Cs3Pb2MgBr9 [P-3m1] was studied in r2SCAN shifted to the HSE06 gap+SOC, where its refractive index extrapolated to infinite wavelength equals 2.00, its ε_∞ equals 3.99, its index of refraction at 589 nm equals 2.13, its long-wavelength refractive-index anisotropy equals 0.001, its Δn at 589 nm equals 0.002 and its V-number equals 7.9.

YAgS2 [I4_1md] was studied in r2SCAN shifted to the HSE06 gap, where its refractive index extrapolated to infinite wavelength equals 2.55, its ε_∞ equals 6.49, its index of refraction at 589 nm equals 2.72, its long-wavelength refractive-index anisotropy equals 0.091, its Δn at 589 nm equals 0.119 and its absorption threshold for vertical transitions at α = 1 μm⁻¹ equals 3.23 eV.